Calculated properties

* rock-salt PbSe [Fm-3m, no. 225], Ge-on-Pb substitution: r2SCAN+rVV10 with HSE06 band edges (remark: this method missed its lab check) only stable charge 0.00 e
* ordered AlSb0.5As0.5 [P-4m2, no. 115], Y-on-Al substitution, ordered phase of the alloy: HSE06 hybrid DFT only stable charge 0.00 e
* ordered Mg0.25Zn0.75Se [P-43m, no. 215], S-on-Se substitution, ordered phase of the alloy: r2SCAN with HSE06 band edges only stable charge 0.00 e
* BiSbTe3 [P2/m, no. 10], W-on-Sb substitution, ordered phase of the alloy: DD-RSH-CAM (remark: a further charge may be stable; this method missed its lab check) only stable charge 0.00 e